{"compound": "SnHf3O8", "space_group": "#71", "method": "GGA-PBE", "calculated electronic band gap [eV]": 2.60}